Simulation summary

## orthorhombic PtLaGe₂ (Cmcm)
r²SCAN results
unscreened plasma energy ħω_pl: 4.4 eV
root mean square electron velocity on the Fermi surface: 0.67 ×10⁶ m/s
D(EF) including both spins: 0.35 per eV per atom
total e–ph coupling constant: 0.51
λtr: 0.51
median phonon energy weighted by α_tr²F(ω)/ω: 11 meV

## monoclinic PdSeO₃ (C2/m), conduction-band electrons
HSE06 + SOC results
S (900 K, doping 1e+18 cm⁻³): -679 μV/K
S (900 K, doping 1e+19 cm⁻³): -481 μV/K
S (900 K, doping 1e+20 cm⁻³): -284 μV/K
S (900 K, doping 1e+21 cm⁻³): -101 μV/K